Within hybrid DFT (HSE06), silver iodate (Pnma) is found to have a calculated least direct gap of 4.17 eV. Measurements on AgIO3 (Pca21) find a band gap of 3.4 eV (approximate value). NaCrN2 (R-3m) was studied in hybrid DFT (HSE06), where its calculated least direct gap equals 0.69 eV. yttrium cobaltite (Pnma) was studied in r2SCAN+U, where its volume equals 10.2 Å³/atom. Within PBEsol+DMFT at 600 K with a fixed double counting, paramagnetic, K2CoO3 (Cmcm) (double counting: fixed, kelvin: 600) is found to have a paramagnet's gap by DMFT of 0.0 eV, a mass enhancement by DMFT of 3.8, an electronic heat capacity coefficient γ by DMFT, per formula unit of 45.8 mJ/(mol K²), a paramagnet's largest lasting local moment along one axis by DMFT of 1.3 μB and a largest instantaneous local moment along one axis by DMFT of 1.78 μB. CsZnAs (P63/mmc) was studied in HSEsol, where its volume equals 29.8 Å³/atom. Within r2SCANh, KBaYCl₆ (P-6) is found to have a net magnetic moment of 0.00 μB/atom. Sr₃Ni₄O₁₂ (P-6m2) was studied in r2SCAN+U, where its density equals 4.81 g/cm³ and its states at Fermi level equals 0.48 per eV per atom. ThP₂ (Pnma) was studied in DFT (r2SCAN), where its density equals 7.70 g/cm³, its cohesive energy equals 5.29 eV/atom and its states at Fermi level equals 0.413 per eV per atom. ScTiPt₂In (P4₂/mnm) was studied in DFT (r2SCAN), where its density equals 11.05 g/cm³, its energy above competing phases equals 16 meV/atom, its cohesive energy equals 5.50 eV/atom and its states at Fermi level equals 0.60 per eV per atom. Ba2InBSe5 (Pmc21) was studied in DFT (r2SCAN), where its volume equals 30.0 Å³/atom. Within DFT (r2SCAN), Yb₃SiO₅ (I4/mcm) is found to have a density of 9.40 g/cm³, an energy above competing phases of 151 meV/atom, a cohesive energy of 5.90 eV/atom and a states at Fermi level of 0.07 per eV per atom. MnTcO₃ (Pnma) was studied in r2SCAN+U+rVV10, where its formation energy equals -1.86 eV/atom. MnTiF₈ (Imm2) was studied in r2SCAN+U (remark: the magnetic order is undecided), where its largest atomic moment equals 2.40 μB, its magnetisation equals 0.00 T and its lead of parallel spins over the best other order equals 0.0 meV per magnetic atom. Cs2Au2SnS4 (Fddd) was studied in DFT (PBE), where its density equals 5.02 g/cm³, its energy above competing phases equals -22 meV/atom and its cohesive energy equals 3.28 eV/atom. NaCuMn₂O₆ (Cmcm) was studied in r2SCAN+rVV10, where its shear modulus equals 42 GPa and its Young's modulus equals 107 GPa. Within DFT (r2SCAN), Rb₂CuF₄ (Cmce) is found to have a formation energy of -2.55 eV/atom.